DFT results

With RPBE ΔSCF on r2SCAN+rVV10 geometries, we obtain for a surface Ru atom (bonded to 9 Ru, and to C of the adsorbate; 0.1 Å above the adsorbate-free surface's top heavy atom; one of 2 alike) beside the adsorbed product of the step Co(C5H5)(CO)* → Co(C5H5)* + CO* (earlier: CoCp(CO)2 dissociates at its bond to CO) on bare Ru(0001) surface (adsorption density 0.99 nm⁻²) (remark: its lab check passed, but had no case like this; not fully relaxed in its magnetic state; may be in another magnetic state; the product may have lower forms) an EB(Ru 3d5/2) (EF = 0, calibrated to one experimental line) of 279.93 eV and a Ru 3d5/2 BE shift from the substrate signal of -0.07 eV.
Calculations on a surface Ru atom (bonded to 6 Al and 4 Ru, and to C of the adsorbate; 0.1 Å above the adsorbate-free surface's top heavy atom; one of 2 alike) beside reacted CF2 (split into CF (on Ru) and F (on Al)) on clean RuAl(110) surface (adsorption density 1.00 nm⁻²) with PBEsol ΔSCF on r2SCAN+rVV10 geometries (remark: its lab check passed, but had no case like this; its calibration, in a metal, may not carry over; other products may be lower) yield an EB(Ru 3d5/2) (EF = 0, calibrated to one experimental line) of 279.09 eV.